Calculations on tetragonal Ag5GaAs (space group No. 123) with DFT-r2SCAN yield an atomic volume of 18.4 A^3/atom.

Calculations on orthorhombic Cd2PtSn (space group No. 36) (+1% [001] uniaxial strain) with PET-OMat-S (machine-learned potential) yield an atomic volume of 21.7 A^3/atom.

With HISS, we obtain for tetragonal Sr2PtAuGa12 (space group No. 139) an atomic volume of 19.6 A^3/atom.

Calculations on monoclinic Ge2MoTe4 (space group No. 12) with DFT (LDA) (remark: doubtful: it relaxed to a cell whose proportions differ from the given one's by over 8%) yield an atomic volume of 25.4 A^3/atom.

With PET-OMat-S (machine-learned potential), we obtain for hexagonal RbCoO2 (space group No. 194) an atomic volume of 12.4 A^3/atom.

With DFT-PBEsol, we obtain for NbVReMoB4 (space group Amm2) (-0.5% biaxial strain in the (100) plane) an atomic volume of 9.9 A^3/atom.

Calculations on orthorhombic TaRhCoPt (space group No. 47) (-1% [001] uniaxial strain) with SevenNet-0 (machine-learned potential) yield an atomic volume of 14.4 A^3/atom.

With DFT-r2SCAN, we obtain for BaCa5O6 (space group C2/m) (+1.5% biaxial strain in the (001) plane) an atomic volume of 15.4 A^3/atom.